Computed values

crystal & space group & system & method & result \\
\hline
Ga2 Mn1 Pt4 Re1 & #166 & - & PET-OMat-S (machine-learned potential) & volume per atom 15.4 Å³ per atom \\
WC-type molybdenum phosphide & - & +1.2% biaxial strain in the (0001) plane & DFT (PBEsol) & (0001) out-of-plane strain -0.738 % \\